Task: estimate the DFT-r2SCAN result for AlCu₂Li₂ [R3̄m].
Answer: shear modulus 33 GPa and Young's modulus 85 GPa

Task: estimate the DFT-r2SCAN result for La₁₀Si₈O₃ [P6/mmm].
Answer: elongation of the equilibrium shape 1.21, flatness of the equilibrium shape 1, share of the equilibrium shape on its main form of face 48 %, mean surface energy of the equilibrium shape 0.98 J/m², formation energy of a 5 nm particle -1.306 eV per atom and sphericity of the equilibrium shape 0.95

Task: estimate the DFT-r2SCAN result for a neutral Fe vacancy in L12 FePt3 [Pm-3m] (Fe-rich).
Answer: defect formation energy 1.67 eV

Q: What does DFT-PBEsol give for GaHf₃B₃Sb₂ [P321]?
A: The shear modulus is 48 GPa and the Young's modulus is 124 GPa.

Q: What does DFT-r2SCAN give for MnMoNbZr₃Ge₃ [P2₁2₁2₁]?
A: The mean energy of a set of vacancies is 2.53 eV.

Q: What does r2SCAN+rVV10 give for In₂Ag₂TeSe₃ [C2]?
A: The volume is 29.0 Å³/atom.

Task: estimate the r2SCAN+rVV10 result for LiSn₂O₆H₃ [Cm].
Answer: volume 10.0 Å³/atom

Q: What does DFT-r2SCAN give for Pd₄LaBaGeSi₃ [P4/mmm]?
A: The calculated band gap is 0.00 eV.

Q: What does r2SCAN+rVV10 give for KTlBaPt2Ir4B7N7Te12 [P3]?
A: The net moment is 0.00 μB/atom.

Q: What does DFT-r2SCAN give for Sn₃MgO₇ (1̄43) [P1̄]?
A: The surface energy is 1.40 J/m2.

Q: What does r2SCAN+rVV10 give for Hg2CdTe3 [Cc]?
A: The net moment is 0.00 μB/atom.

Q: What does a learned potential, on slabs that it relaxed and DFT didn't give for MnTiO4 [P4/m]?
A: The mean surface energy of the equilibrium shape, from slabs that a learned potential relaxed and DFT didn't is 0.75 J/m², the share of the equilibrium shape on its main form of face, from slabs that a learned potential relaxed and DFT didn't is 74 %, the flatness of the equilibrium shape, from slabs that a learned potential relaxed and DFT didn't is 1, the elongation of the equilibrium shape, from slabs that a learned potential relaxed and DFT didn't is 2.08 and the sphericity of the equilibrium shape, from slabs that a learned potential relaxed and DFT didn't is 0.82.

Q: What does DFT-r2SCAN give for AgPd₆La [P4/mmm]?
A: The shear modulus is 33 GPa and the Young's modulus is 91 GPa.

Task: estimate the DFT-r2SCAN result for Ta₇RuGd₈O₃₂ [C2].
Answer: volume 12.6 Å³/atom

Task: estimate the r2SCAN+rVV10 result for Sc₇Cs₃S₁₂ [P31m].
Answer: density 3.54 g/cm³, energy above competing phases 62 meV/atom and cohesive energy 5.21 eV/atom

Q: What does DFT-HSE06 give for HfBaNaSbO₆ [P4₂/nnm]?
A: The calculated least direct gap is 5.34 eV, the density is 6.95 g/cm³ and the energy above competing phases is 24 meV/atom.

Task: estimate the r2SCAN+rVV10 result for Y₂La₃BaSb₂Te₄ [P4/mmm].
Answer: bulk modulus 54 GPa

Q: What does DFT-r2SCAN give for CdCa₉O₁₀ [C2/m]?
A: The shear modulus is 78 GPa and the Young's modulus is 192 GPa.

Task: estimate the DFT-r2SCAN result for AlRu₆Ti₃Si₂ [Immm].
Answer: density 8.58 g/cm³, energy above competing phases -5 meV/atom, cohesive energy 6.33 eV/atom and states at Fermi level 0.44 per eV per atom

Task: estimate the DFT-r2SCAN result for FeAu [P4/nmm].
Answer: volume 14.9 Å³/atom

Task: estimate the DFT-r2SCAN result for ScTi4N4 [I4/m].
Answer: shear modulus 154 GPa and Young's modulus 376 GPa

Q: What does DFT-HSE06 give for VTeO₄Cl [P2₁]?
A: The calculated band gap is 3.01 eV.

Q: What does r2SCAN+U give for MoTeO₆ [P2₁/c]?
A: The volume is 12.1 Å³/atom.

Q: What does HSE06 with spin-orbit coupling give for SnPb₃Te₄ [Pmm2]?
A: The calculated band gap is 0.00 eV.